Pt17Zn4Sb2S [P4mm, No. 99], treated as non-magnetic; DFT-r2SCAN; volume per atom: 15.5 A^3/atom
ZrIrAl [Amm2, No. 38]; DFT-r2SCAN; volume per atom: 16.9 A^3/atom
TiNb3 [P4/mmm, No. 123]; DFT-r2SCAN; volume per atom: 17.8 A^3/atom
EuOs2P2 [I4/mmm, No. 139]; DFT-r2SCAN; volume per atom: 17.7 A^3/atom